| formula | symmetry | case | observed | method | remark | result |
|---|---|---|---|---|---|---|
| monoclinic ordered Sn0.5Ge0.5Bi2Te4 | C2/m, monoclinic | sheet, number of layers: 2 | - | DFT (LDA) | - | ionization energy 5.13 eV |
| hexagonal ordered W0.5Mo0.5N | P63/mmc, hexagonal | sulfur dopant on a nitrogen site, on 1 of 16 sublattice sites | - | r2SCAN+SOC | doubtful: it includes the strain energy of another functional's geometry | substitution energy 2.23 eV |
| Cu | - | - | - | DFT-PBEsol | - | average DOS within approximately ±0.2 eV of the Fermi level 0.296 states/eV per atom; mean Fermi velocity ⟨vF⟩ 10.99 10⁵ m/s |
| hexagonal PbHCl | P63/mmc, hexagonal | neutral fluorine interstitial, 24-atom host supercell, chemical potentials taken from the elemental phases | - | DFT-r2SCAN | doubtful: it includes the strain energy of another functional's geometry | formation enthalpy -2.15 eV |
| tetragonal Al6GaSb7 | I-4m2, tetragonal | neutral vacancy on the antimony sublattice (site 1 of 4), supercell of 28 atoms | - | DFT-PBEsol | - | mean outward displacement of first-shell atoms from the defect site -0.253 Å; largest atomic shift in the host crystal 1.209 Å |
| HfTiSi4 | F222 | Ta substituting for Hf, 1 in 6 | - | DFT-PBE | - | average DOS within approximately ±0.4 eV of the Fermi level 0.310 states/eV per atom |
| trigonal GeC5 | P3m1, trigonal | (11-20)-oriented surface, 8.3 Å slab | - | DFT-r2SCAN | - | ionization energy 5.04 eV |
| YSc3InN5 | R3m | O substituting for N (site 5 of 5), 1 in 20 | - | DFT-PBE | - | cell length a 3.281 Å; c lattice constant 39.92 Å; mean dopant-site bond length (CN = 6) 2.334 Å; ΔV_atom/V_atom -0.239 % |
| trigonal AlBNSb | P3m1, trigonal | (11-20)-oriented surface, 6.8 Å slab | - | vdW-DF-cx | - | electron affinity 4.15 eV |
| monoclinic Zn5HgSe6 | Pm, monoclinic | neutral vacancy on the zinc sublattice (site 1 of 5), 24-atom host supercell, chemical potentials taken from the elemental phases | - | DFT (LDA) | doubtful: it includes the strain energy of another functional's geometry | formation enthalpy 3.27 eV |
| cubic SrSi2 | - | (0 0 1)-oriented surface, 8.1 Å slab | - | LAK | doubtful | electron work function 3.58 eV |
| tetragonal HgCuZr4 | P4/mmm, tetragonal | neutral vacancy on the copper sublattice, supercell of 24 atoms | - | DFT-PBEsol | - | average DOS within approximately ±0.4 eV of the Fermi level 0.855 states/eV per atom |
| B20 RuGe | - | (0 0 1)-oriented surface, 9.7 Å slab | - | WC | - | electron work function 4.71 eV |
| rhombohedral Sn6CuAu5 | R-3, rhombohedral | neutral nitrogen interstitial, supercell of 24 atoms | - | r2SCAN+SOC | - | average DOS within approximately ±0.4 eV of the Fermi level 0.344 states/eV per atom |
| chalcopyrite CuInSe2 | I-42d | (110) surface, 4.1 Å film | CuInSe2 (chalcopyrite, I-42d): electron affinity = 4.48 eV | DFT-r2SCAN | - | electron affinity 3.85 eV |
| Be6TeSe5 | Cm | - | - | DFT (LDA) | - | crystallographic density Dx 4.605 g/cc; avg. NN distance rNN 2.217 Å; cell length a 6.338 Å; lattice constant b 10.98 Å; c lattice constant 6.336 Å; angle between the a and c axes of the conventional cell 109.4 deg |